Simulation summary

According to r2SCAN, interstitial Si (Si_{i}) in rhombohedral YOF (R-3m, no. 166) (remark: this charge state isn't settled) has a Bader charge on Si for defect charge state q = -3 of -0.67 e.
According to r2SCAN, polar orthorhombic (Pca21) HfO2 with Lu on 12.5% of the cation sites and Ta on 12.5% of the cation sites (stress-free, one quasi-random Hf24Lu4Ta4O64 cell, uniform polarization reversal through the tetragonal structure) (remark: not checked against measurements) has a polarisation switching barrier of 66.9 meV per formula unit, a ΔE(reversed − initial), same dopant site occupancy of -1.5 meV per formula unit and a spontaneous polarization Ps (half the switched charge along c) of 51.9 μC cm⁻².